Simulation summary

When CCO(a) → C2(a) + O(a) on the Cu(111) facet is calculated with harmonic transition-state theory on optB88-vdW//rev-vdW-DF2 (remark: the same calculation in rev-vdW-DF2 missed its lab check on barriers), the log10 of the forward rate constant in s⁻¹ at 200 °C is -20.0, the log10 of the forward rate constant in s⁻¹ at 300 °C is -14.4, the log10 of the forward rate constant in s⁻¹ at 400 °C is -10.5 and the log10 of the backward rate constant in site⁻¹ s⁻¹ at 300 °C and unit coverages is -0.2.

We ran harmonic transition-state theory on rev-vdW-DF2 on the reaction Ru(chd)(CO)3* → Ru(chd)(CO)2* + CO* on Ru/Si-terminated CsCl-type RuSi(110) (chd: 1,3-cyclohexadiene) (remark: this method missed its lab check on barriers; DFT didn't follow the whole path; the saddle is mainly another motion than the bond's breaking) and found that its log10 of the forward rate constant in s⁻¹ at 200 °C is 9.2, its log10 of the forward rate constant in s⁻¹ at 300 °C is 9.7, its log10 of the forward rate constant in s⁻¹ at 400 °C is 10.0, its log10 of the backward rate constant in site⁻¹ s⁻¹ at 300 °C and unit coverages is -10.1 and its log10 of the reactive uptake coefficient per gas-surface collision at T = 300 °C is -2.6.

When the surface reaction CH3C(C)C(C)CH3* + O* ⟶ CH3C(C)C(C)CH2* + OH* on the Ru(0001) slab is calculated with harmonic transition-state theory on optB88-vdW//rev-vdW-DF2 (remark: the same calculation in rev-vdW-DF2 missed its lab check on barriers), the log10(k_f/s⁻¹) at 200 °C, per site at unit coverages is -2.2, the log10(k_f/s⁻¹) at 300 °C, per site at unit coverages is 0.5, the log10(k_f/s⁻¹) at 400 °C, per site at unit coverages is 2.3 and the log10 of the backward rate constant in site⁻¹ s⁻¹ at 300 °C and unit coverages is 6.4.

We ran harmonic transition-state theory on r2SCAN+rVV10//rev-vdW-DF2 on the surface reaction CH3CH* + O* ⟶ CH2CH* + OH* on the Ir(211) slab (remark: the same calculation in rev-vdW-DF2 missed its lab check on barriers) and found that its log10(k_f/s⁻¹) at 200 °C, per site at unit coverages is -4.3, its log10(k_f/s⁻¹) at 300 °C, per site at unit coverages is -1.4, its log10(k_f/s⁻¹) at 400 °C, per site at unit coverages is 0.7 and its log10 of the backward rate constant in site⁻¹ s⁻¹ at 300 °C and unit coverages is -4.2.